First-principles data

r²SCAN gives a slab model of the (001) surface of manganese dioxide (with a thickness of about 10 Å) (remark: not the ground state) a computed band gap of 0.4 eV.

vdW-DF-C09 gives monoclinic TaGaSrO5 (C2/c, #15) a computed band gap of 3.5 eV.